First-principles data

Task: estimate the rev-vdW-DF2 result for the Sn_n cluster (n = 5) adsorbed on a 1T-phase PtSe₂ monolayer (most stable configuration found, no reaction with the surface) (remark: the same calculation in r2SCAN+rVV10 missed its lab check; the program warned about an electronic state).
Answer: per-atom atomisation energy of the adsorbed cluster into gas-phase atoms, leaving the clean slab 2.73 eV

Q: What does DFT-PBEsol give for Nb_4/Ge(100)-p(2×2), clean, asymmetric dimers (most stable configuration found, no reaction with the surface) (remark: the same calculation in r2SCAN+rVV10 missed its lab check; an atom lies within the surface; the program warned about an electronic state; the flat form isn't level)?
A: The per-atom atomisation energy of the adsorbed cluster into gas-phase atoms, leaving the clean slab is 6.90 eV.